Calculated properties

formula; symmetry; system; theory; result; measured
orthorhombic SiO2; Ibam; substitutional Sn on the Si site (Sn_Si) (site 2 of 2), 1 out of 12; HSE06; "computed largest energy gap near the Fermi level 6.190 eV; computed energy of the lowest unoccupied state relative to the highest occupied state 6.190 eV"; undoped SiO2 (quartz, P3121): band gap 9.0 eV (approximate)
tetragonal Ni5Zn2As; I4/mmm; (100) surface plane, 3.6 Å thin film; r2SCAN; "mean distance to the closest neighbouring atom 2.378 angstrom; film thickness t from the outermost nuclear positions 2.213 angstrom; smallest interatomic separation 2.345 angstrom"; -
trigonal Al2BP2As; P3m1; neutral vacant B site (Va_B), 54-atom supercell, referenced to the pure elements; PBEsol; E_f 1.58 eV; -
tetragonal CeCo2P2; I4/mmm; -; PBEsol+SOC; "DOS near E_F (about ±0.4 eV) 1.313 states/eV per atom; highest spin moment of any atom 0.644 μ_B; magnitude of the largest atomic orbital magnetic moment 0.079 μ_B"; -